Formula, Case, Functional, Remark, Result
Σ21 (4-21)[11-2] symmetric tilt grain boundary in bcc Mo, -, PBEsol + Landauer transport, the same calculation in r2SCAN missed its lab check, specific resistance 0.930 fΩ m²; mean electron reflection probability 53.8 %; Landauer conductance per area 0.5784 ×10¹⁵ S/m²
Σ3 (552)/(112)[11̄0] asymmetric tilt GB in RuAl with the CsCl structure, -, r2SCAN + Landauer transport, this method missed its lab check on pure metals' clean boundaries, specific resistance 1.61 fΩ m²; mean electron reflection probability (incident from the (552) grain) 69.0 %; mean electron reflection probability (incident from the (112) grain) 68.8 %; Landauer conductance per area 0.4271 ×10¹⁵ S/m²
hcp Ru (224̄7)[11̄00] symmetric tilt boundary, -, r2SCAN + Landauer transport, this method missed its lab check; may not be converged, specific resistance 0.721 fΩ m²; mean electron reflection probability 55.9 %; Landauer conductance per area 0.7748 ×10¹⁵ S/m²
the fcc Rh(111) / 1 atomic plane of hcp Ru(0001) / fcc Rh(111) junction, "listed from the bottom up, strained by up to 0.4%, close-packed rows parallel, the two leads twinned", r2SCAN + Landauer transport, this method missed its lab check on sharp joins of pure metals; an idealized interface; it has moments that may be an artifact, specific resistance 0.247 fΩ m²; mean electron reflection probability 35.3 %; Landauer conductance per area 1.430 ×10¹⁵ S/m²
rock-salt TiC(001) / hcp Ru(0001) junction, "listed from the bottom up, matched at 10:15 surface cells, strained by up to 1.3%, each crystal's close-packed rows turned from the last one's by 4°", PBEsol + Landauer transport, the same calculation in r2SCAN missed its lab check on sharp joins of pure metals; an idealized interface, specific resistance 5.31 fΩ m²; mean electron reflection probability (incident from the lower TiC) 54.5 %; mean electron reflection probability (incident from the upper Ru) 91.8 %; Landauer conductance per area 0.1378 ×10¹⁵ S/m²
bcc W(110) / 4 atomic planes of Mo2N (fcc metal with ordered N in half of its octahedral holes)(001) / bcc W(110) junction, "listed from the bottom up, matched at 8:3:8 surface cells, strained by up to 2.7%, each crystal's close-packed rows turned from the last one's by 8° then 8°", PBEsol + Landauer transport, the same calculation in r2SCAN missed its lab check on sharp joins of pure metals; an idealized interface; a layer is distorted or partly rebuilt, specific resistance 2.31 fΩ m²; mean electron reflection probability 67.9 %; Landauer conductance per area 0.2935 ×10¹⁵ S/m²
the fcc Cu(111) / hcp Ru(0001) junction, "listed from the bottom up, matched at 13:12 surface cells, strained by up to 1.4%, each crystal's close-packed rows turned from the last one's by 16°", r2SCAN + Landauer transport, this method missed its lab check; an idealized interface, specific resistance 1.05 fΩ m²; mean electron reflection probability (incident from the lower Cu) 49.6 %; mean electron reflection probability (incident from the upper Ru) 67.7 %; Landauer conductance per area 0.5593 ×10¹⁵ S/m²
C54 TiSi₂(001)/Cl/C54 TiSi₂(001) stack with an interfacial Cl coverage of 11.9 atoms/nm², "listed from the bottom up, close-packed rows parallel, with a the shortest axis and c the longest", PBEsol + Landauer transport, the same calculation in r2SCAN missed its lab check on sharp joins of pure metals; an idealized interface; a lower structure may exist, specific resistance 65.1 fΩ m²; mean electron reflection probability 97.2 %; Landauer conductance per area 0.01493 ×10¹⁵ S/m²
Σ29 (520)[001] symmetric tilt grain boundary in CsCl-type NiAl, -, LAK + Landauer transport, the same calculation in r2SCAN missed its lab check on pure metals' clean boundaries, specific resistance 0.870 fΩ m²; mean electron reflection probability 46.6 %; Landauer conductance per area 0.5362 ×10¹⁵ S/m²
MnP-type NiSi(010) with 7 S/nm² at its interface with another MnP-type NiSi(010), "listed from the bottom up, close-packed rows parallel", r2SCAN + Landauer transport, this method missed its lab check on sharp joins of pure metals; an idealized interface, specific resistance 2.80 fΩ m²; mean electron reflection probability 60.9 %; Landauer conductance per area 0.2178 ×10¹⁵ S/m²
the Σ77 (645)[11-2] symmetric tilt grain boundary in CsCl-type RhAl, -, PBEsol + Landauer transport, the same calculation in r2SCAN missed its lab check on pure metals' clean boundaries, specific resistance 2.92 fΩ m²; mean electron reflection probability 55.7 %; Landauer conductance per area 0.1908 ×10¹⁵ S/m²
the Σ65 (740)[001] symmetric tilt grain boundary in fcc Cu, -, r2SCAN + Landauer transport, this method missed its lab check, specific resistance 0.134 fΩ m²; mean electron reflection probability 13.4 %; Landauer conductance per area 1.005 ×10¹⁵ S/m²
the Σ3 (110)/(114)[1-10] asymmetric tilt grain boundary in fcc Al, -, PBEsol + Landauer transport, the same calculation in r2SCAN missed its lab check, specific resistance 0.228 fΩ m²; mean electron reflection probability (incident from the (110) grain) 23.5 %; mean electron reflection probability (incident from the (114) grain) 27.2 %; Landauer conductance per area 1.110 ×10¹⁵ S/m²
the bcc Mo(110) / 7.1 O atoms per nm² / bcc W(110) junction, "listed from the bottom up, strained by up to 0.3%, close-packed rows parallel", PBEsol + Landauer transport, the same calculation in r2SCAN missed its lab check on sharp joins of pure metals; an idealized interface, specific resistance 1.08 fΩ m²; mean electron reflection probability (incident from the lower Mo) 59.2 %; mean electron reflection probability (incident from the upper W) 45.3 %; Landauer conductance per area 0.4855 ×10¹⁵ S/m²
the bcc W(110) / 7 C atoms per nm² / fcc Cu(111) junction, "listed from the bottom up, matched at 14:18 surface cells, strained by up to 1.3%, each crystal's close-packed rows turned from the last one's by 6°", LAK + Landauer transport, the same calculation in r2SCAN missed its lab check on sharp joins of pure metals; an idealized interface; a lower structure may exist, specific resistance 1.67 fΩ m²; mean electron reflection probability (incident from the lower W) 49.5 %; mean electron reflection probability (incident from the upper Cu) 68.4 %; Landauer conductance per area 0.3532 ×10¹⁵ S/m²
the Σ27 (115)[1-10] symmetric tilt grain boundary in bcc W, -, PBEsol + Landauer transport, the same calculation in r2SCAN missed its lab check, specific resistance 1.16 fΩ m²; mean electron reflection probability 52.5 %; Landauer conductance per area 0.4536 ×10¹⁵ S/m²